Computed values

We ran r2SCAN ΔSCF on r2SCAN+rVV10 geometries on a surface Al atom (bonded to 3 N and F; 1.8 Å below the adsorbate-free surface's top heavy atom; one of 2 alike) beside intact adsorbed PH3 on AlN(0001), with three F for every four top Al atoms (coverage 1.00 per nm²) (remark: its lab check passed, but had no case like this; the slab has an unscreened polarization field; the slab's own field lowers the top's lines by roughly 0.55 eV against the substrate's; its calibration, in a metal, may not carry over; a bond of the surface opens) and found that its core-level Al 2p3/2 binding energy (from the vacuum level of the adsorbate-free surface, calibrated to one measured line) is 80.96 eV.
We ran PBEsol ΔSCF on r2SCAN+rVV10 geometries on a surface Al atom (bonded to 5 O, and to S of the adsorbate; 0.2 Å below the adsorbate-free surface's top heavy atom) beside intact adsorbed EtSH on Al2O3(1-102) (α phase, clean surface) (adsorbed at a surface density of 0.82 × 10¹⁴ per cm²) (remark: its lab check passed, but had no case like this; its calibration, in a metal, may not carry over; at best metastable, as a reacted form is lower) and found that its core-level Al 2p3/2 binding energy (from the vacuum level of the adsorbate-free surface, calibrated to one measured line) is 78.93 eV.
We ran r2SCAN ΔSCF on r2SCAN+rVV10 geometries on a surface Al atom (bonded to 7 Al, and to O of the adsorbate; 0.3 Å above the adsorbate-free surface's top heavy atom) beside intact adsorbed RuO4 on pristine aluminum (111) substrate (adsorbed at a surface density of 0.91 × 10¹⁴ per cm²) (remark: its lab check passed, but had no case like this; at best metastable, as a reacted form is lower) and found that its core-level Al 2p3/2 binding energy (from the Fermi level, calibrated to one measured line) is 72.73 eV, its core-level Al 2p3/2 binding-energy shift (relative to the substrate's own line) is 0.08 eV, its initial-state part of the Al 2p3/2 shift (relative to the substrate's own line) is -0.13 eV and its final-state (screening) part of the Al 2p3/2 shift (relative to the substrate's own line) is 0.21 eV.
When an Al atom (bonded to 3 N of the surface) of reacted AlEt3 (split into Al (on N) and 3 × C2H5 (on Si)) on clean β-Si3N4(0001) surface (adsorbed at a surface density of 0.67 × 10¹⁴ per cm²) is calculated with PBEsol ΔSCF on r2SCAN+rVV10 geometries (remark: its lab check passed, but had no case like this; the surface is metastable, as it has a lower form; its calibration, in a metal, may not carry over; other products may be lower), the core-level Al 2p3/2 binding energy (from the vacuum level of the adsorbate-free surface, calibrated to one measured line) is 80.09 eV.